Computed values

Crystal & Case & Functional & Remark & Result \\
\hline
rutile TiO2 supercell (8 formula units) containing 1 oxygen vacancy and 2 La substituting for Ti & lowest arrangement found, (110) film at 0% biaxial strain, space group P1 & HSE06 on r²SCAN+rVV10 geometries & not checked against measurements; the rutile cell is partly reconstructed; for one orientation of the dopants & computed band gap 4.32 eV \\
anatase cell of 8 TiO2 units with 6 of its titanium atoms replaced by hafnium & one quasi-random cell, stress-free, space group C2/m & HSE06 on r²SCAN+rVV10 geometries & not checked against measurements & computed band gap 4.53 eV \\
Te-substituted ZrO2 (monoclinic, P21/c) with a Te cation fraction of 3.12% & stress-free, one quasi-random Zr31TeO64 cell & r²SCAN+rVV10 & not checked against measurements & computed band gap (counting any defect levels) 3.38 eV \\
layered hexagonal GaN alloyed with Sc (8.33% of the cation sublattice), flat layers imposed & clamped to the wurtzite phase's (0001) plane at +3% biaxial strain, one quasi-random Ga44Sc4N48 cell & HSE06 on r²SCAN+rVV10 geometries & this method missed its lab check & computed band gap (counting any defect levels) 2.87 eV \\
tetragonal (P42/nmc) ZrO2 with Sc on 6.25% of the cation sites and compensating vacancies on 1.56% of the O sites & clamped to the polar phase's (111) plane at 0% biaxial strain, in its own lowest orientation, one quasi-random Zr30Sc2O63 cell & HSE06 on r²SCAN+rVV10 geometries & not checked against measurements & computed band gap (counting any defect levels) 5.58 eV \\
TiO2/ZrO2 superlattice (rutile phase, (110) stacking) & 1 and 1 cation planes in turn, stress-free, space group Pc & HSE06 on r²SCAN+rVV10 geometries & not checked against measurements & computed band gap 3.97 eV \\
non-polar orthorhombic (Pbcn) HfO2 with Ti on 6.25% of the cation sites & clamped to the polar phase's (001) plane at -1% biaxial strain, in its own lowest orientation, one quasi-random Hf30Ti2O64 cell & PBEsol & not checked against measurements & computed band gap (counting any defect levels) 3.53 eV \\
ZrO2 doped with 12.5% Nb (cation-site basis) in the polar orthorhombic Pca2_1 phase, with 3.12% cation vacancies (cation-site basis) as charge compensation & stress-free, one quasi-random Zr27Nb4O64 cell, uniform polarization reversal with the polar and spacer layers swapping roles & HSE06 on r²SCAN+rVV10 geometries & - & computed band gap (at the transition state) 4.67 eV \\
AlN (wurtzite), La content 8.33% of cation sites & (0001) film at -1% biaxial strain, one quasi-random Al44La4N48 cell, uniform polarization reversal through the layered hexagonal structure & HSE06 on r²SCAN+rVV10 geometries & - & computed band gap (at the transition state) 3.83 eV \\
bilayer MoS2 capped with a single layer of WS2 in an AbA CaC AbA arrangement & sites lettered from the bottom, anions in capitals, strained to a common lattice & rev-vdW-DF2 & not checked against measurements & computed band gap 1.08 eV \\
(Ga, Li) co-doped rutile TiO2 (2 Ti-site Ga and 2 interstitial Li in 8 f.u.) & lowest arrangement found, stress-free, space group C2 & HSE06 on r²SCAN+rVV10 geometries & not checked against measurements; functionals give different forms of the rutile cell & computed band gap 4.27 eV \\
untwisted double-layer WSe2 with staggered AbA BcB stacking order & at -4% biaxial strain, sites lettered from the bottom, anions in capitals & r²SCAN+rVV10 & not checked against measurements & computed band gap 1.43 eV \\
Si-doped antipolar orthorhombic Pbca ZrO2 with 6.25% of the cation sites occupied by Si & clamped to the polar phase's (111) plane at 0% biaxial strain, in its own lowest orientation, one quasi-random Zr30Si2O64 cell & HSE06 on r²SCAN+rVV10 geometries & not checked against measurements & computed band gap (counting any defect levels) 5.10 eV \\
polar orthorhombic HfO2 (space group 29) with cation-site Sr at 6.25% and compensating O vacancies on 3.12% of the O sublattice & stress-free, one quasi-random Hf30Sr2O62 cell, uniform polarization reversal through the tetragonal structure & HSE06 on r²SCAN+rVV10 geometries & the tetragonal structure is distorted & computed band gap (at the transition state) 5.33 eV \\
tetragonal (P42/nmc) phase of HfO2 with cation-site Nb on 12.5% of cation sites and anion-site N on 6.25% of anion sites & stress-free, one quasi-random Hf28Nb4O60N4 cell & LDA & not checked against measurements & computed band gap (counting any defect levels) 3.09 eV \\
5-layer stack of GaS in AbbA CaaC AbbA CaaC AbbA stacking & sites lettered from the bottom, anions in capitals & rev-vdW-DF2 with spin-orbit coupling & not checked against measurements & computed band gap 1.68 eV \\
ZnO (wurtzite), Mg content 66.7% of cation sites & (0001) film at -1% biaxial strain, one quasi-random Mg32Zn16O48 cell & HSE06 on r²SCAN+rVV10 geometries & this method missed its lab check & computed band gap (counting any defect levels) 4.20 eV \\
perovskite SrTiO3 with 1 W substituting for Ti and 1 Sr vacancy per 8 formula units & lowest arrangement found, stress-free, space group R3 & HSE06 on r²SCAN+rVV10 geometries & not checked against measurements & computed band gap 3.10 eV \\
1L α-In2Se3 & at -2% biaxial strain, relaxed from a polar start, fourfold metal below and sixfold above & LDA & not checked against measurements; another form is lower than the polar one & computed band gap 0.78 eV \\
layered hexagonal (held flat) Al0.83Sc0.17N with Ga on 8.33% of the cation sites & stress-free, one quasi-random Al36Sc8Ga4N48 cell & LDA & the same calculation in HSE06 missed its lab check & computed band gap (counting any defect levels) 2.17 eV \\
rutile TiO2 supercell (8 formula units) containing 1 oxygen vacancy and 2 Y substituting for Ti & lowest arrangement found, (001) film at +2% biaxial strain, space group Imm2 & PBEsol & not checked against measurements & computed band gap 2.58 eV \\
a parallel bilayer of GaSe in AbbA BccB stacking & sites lettered from the bottom, anions in capitals & LDA & not checked against measurements & computed band gap 1.58 eV \\
polar orthorhombic (Pca21) Hf0.5Zr0.5O2 with Nb on 12.5% of the cation sites and N on 6.25% of the anion sites & stress-free, one quasi-random Hf14Zr14Nb4O60N4 cell, uniform polarization reversal through the tetragonal structure & HSE06 on r²SCAN+rVV10 geometries & the tetragonal structure is distorted & computed band gap (at the transition state) 3.89 eV \\
TiO2 (rutile) & (101) film clamped to the lattice of RhO2, space group P21/c & HSE06 on r²SCAN+rVV10 geometries & not checked against measurements & computed band gap 3.43 eV \\